Simulation summary

formula & space group & system & theory & remark & result \\
\hline
Cu2Ir & Cmcm, orthorhombic & - & hybrid DFT (HSE06) & - & theoretical band gap 0.0 eV \\
K2MgGeSe4 & I-42m, tetragonal & +1.2% biaxial strain in the (110) plane & DFT-PBEsol & - & lowest optical phonon at the zone centre (negative if imaginary) 76.69 cm⁻¹; mean electronic relative permittivity 5.427; long-wavelength refractive index (mean over directions) 2.329 \\
Ca2Pb3O8 & C2/m, monoclinic & at 5 GPa & DFT (r2SCAN) & without LO-TO splitting & highest zone-center phonon frequency 581 cm⁻¹ \\
Nb10AgAu & C2/m & - & DFT-PBEsol & - & mean distance from the Nb site to its 14 nearest neighbours 3.017 Å \\
LaGaF6 & Fm-3m, cubic & - & hybrid DFT (HSE06) & - & theoretical smallest direct gap 8.932 eV \\
Sr2Cu & Pnnm, orthorhombic & - & HISS & - & density of states within about 0.2 eV of the Fermi level 0.627 states/eV per atom; shear modulus (Hill average) 9.35 GPa; Young's modulus (Hill average) 23.76 GPa; Poisson's ratio (Hill average) 0.271; longitudinal speed of sound in a polycrystal 3.084 km/s; transverse speed of sound in a polycrystal 1.728 km/s \\
Sr2CdH6 & Fm-3m, cubic & - & DFT (r2SCAN) & without LO-TO splitting & highest zone-center phonon frequency 1314 cm⁻¹ \\
LaRh3Al2 & P6/mmm, hexagonal & - & rev-vdW-DF2 & - & volume 18 Å³ per atom \\
platinum monogermanide & P2_13, cubic & - & DFT-PBEsol & without LO-TO splitting & highest zone-center phonon frequency 193 cm⁻¹ \\
GaAlAsBi & P3m1, trigonal & on the lattice of GaAlAsSb & hybrid DFT (HSE06) & - & density of states within about 0.2 eV of the Fermi level 0.027 states/eV per atom \\
BAl2As2Sb & Pm, monoclinic & - & mBJ & - & mean electron effective mass 0.39 electron masses \\
AuInSb2 & P4mm, tetragonal & - & DFT (LDA) & - & density of states within about 0.2 eV of the Fermi level 0.477 states/eV per atom \\
Ca2SeH2 & P-3m1, trigonal & - & MACE-MPA-0 (machine-learned potential) & - & lowest optical phonon at the zone centre (negative if imaginary) 145.7 cm⁻¹ \\
Mg2Zn2SSe3 & P3m1 & - & hybrid DFT (HSE06) & - & lowest optical phonon at the zone centre (negative if imaginary) 41.06 cm⁻¹ \\
CdLaAuGa & F-43m, cubic & - & hybrid DFT (HSE06) & - & lowest optical phonon at the zone centre (negative if imaginary) 76.56 cm⁻¹ \\
WNb2Rh3 & P4/mmm, tetragonal & - & r²SCAN+rVV10 & - & volume 15 Å³ per atom \\